Compound; Case; Method; Remark; Calculated mean energy of the 2nd-lowest majority-channel Nb d in-gap level relative to the valence band top [eV]; Calculated bottom of the second-lowest majority-spin Nb d level in the gap (above the valence band edge) [eV]; Calculated top of the second-lowest majority-spin Nb d level in the gap (above the valence band edge) [eV]; Second-lowest majority-spin Nb-d gap level occupancy [%]; Share on Nb of the second-lowest majority-spin Nb d level in the gap [%]
HfS2 (P-3m1) with 4.17% Nb substitution for Hf (6.2×10²⁰ cm⁻³); bulk layered crystal, periodic array of neutral dopants, at the undoped r2SCAN+rVV10 lattice, site symmetry 2/m, no spin-orbit coupling; r²SCAN on r²SCAN+rVV10 geometries; "not checked against measurements; another form is close in energy, and other methods may prefer it"; 1.25; 1.12; 1.32; 0.0; 53